First-principles data

gaseous Ru(EtCp)(dmpd) (name: (2,4-dimethylpentadienyl)(ethylcyclopentadienyl)ruthenium (DER)) was studied in binary-encounter-Bethe (BEB) theory on G0W0 levels//ωB97X-D3(BJ) (remark: not checked against measurements), where its peak total electron-impact ionisation cross-section equals 45.4 Å² and its electron energy at the ionization cross section maximum equals 70 eV. the reaction Sc(cyclo[CCHCHCHCH])* → Sc* + cyclo[CCHCHCHCH]* on Sc/Si-terminated ScSi(010) (axes c < a < b) was studied in harmonic transition-state theory on optB88-vdW//rev-vdW-DF2 (remark: the same calculation in rev-vdW-DF2 missed its lab check on barriers; the saddle has no imaginary mode on a rigid slab; DFT didn't follow the whole path), where its log₁₀ of the forward rate constant k<sub>f</sub> (s⁻¹) at 200 °C equals -5.1, its log₁₀ of the forward rate constant k<sub>f</sub> (s⁻¹) at 300 °C equals -2.0, its log₁₀ of the forward rate constant k<sub>f</sub> (s⁻¹) at 400 °C equals 0.2 and its log10(k<sub>rev</sub>/s⁻¹) at 300 °C, per site at unit coverages equals 9.6. Within r²SCAN+rVV10, zinc blende AlN doped with 4.17% Nd on the cation sites (zero external stress, random alloy modelled by one Al<sub>46</sub>Nd<sub>2</sub>N<sub>48</sub> SQS) is found to have a unit-cell volume per cation site of 21.44 Å³. Within HISS, Zn on C's site in C (Fd-3m) (net spin 2 μB at charge 0 and 1 μB at charge -1) (remark: the spin is unsure; such values missed their lab check) is found to have an E<sub>rel</sub> (q = 0, from the q = -1 geometry) of 0.18 eV, a S (q = 0, from the q = -1 geometry) of 2.7, an effective phonon energy ħΩ in charge state 0, along the 0/-1 configuration coordinate of 68 meV, an E<sub>rel</sub> (q = -1, from the q = 0 geometry) of 0.19 eV, a S (q = -1, from the q = 0 geometry) of 2.7 and an effective phonon energy ħΩ in charge state -1, along the 0/-1 configuration coordinate of 72 meV. Within rev-vdW-DF2//r²SCAN+rVV10, the reaction 1/2 F2(g) → F(surface) on Si(111) slab with F surface coverage of 19.5 atoms per square nanometre, built from the bare (2×2) surface with adatoms and rest atoms (surface unit cell of 1.53 nm²) (remark: r2SCAN+rVV10 missed its lab check on metals; a rebuilt layer, which a real surface needn't reach) is found to have an integral reaction energy at this coverage, averaged from zero coverage of -4.16 eV and a mean energy of reaction for raising the coverage from 15.6 per nm² to this value of -3.98 eV. Within HSE06 on r²SCAN geometries, the 12 In atoms in amorphous ternary oxide containing indium and zinc in a mole ratio of 1 to 5 (non-defective cell, melt-quench realization 5) (remark: such values missed their lab check, which had only other elements; a learned potential made the glass) is found to have an average magnitude of the ¹¹⁵In quadrupole coupling constant C_Q over all In atoms of 222 MHz, a site-averaged magnitude of the ¹¹⁵In NMR quadrupolar coupling C_Q (3 sites with 5 O in the first coordination shell) of 253 MHz and a site-averaged magnitude of the ¹¹⁵In NMR quadrupolar coupling C_Q (7 sites with 6 O in the first coordination shell) of 195 MHz. Within PBEsol, diffusion of hydrogen along the Σ3 (112)[1-10] symmetrical tilt grain boundary in body-centered cubic molybdenum (remark: the same calculation in r2SCAN missed its lab check) is found to have a hydrogen interstitial migration energy in the [1-10] direction of 0.48 eV and a hydrogen interstitial migration energy in the [11-1] direction of 0.54 eV. antiparallel bilayer PbCl<sub>2</sub> (CdI<sub>2</sub> structure) in AbC AcB stacking (stacking listed bottom to top, anions in uppercase) was studied in HSE06 on r²SCAN+rVV10 geometries (remark: not checked against measurements), where its calculated VBM–CBM gap equals 3.94 eV.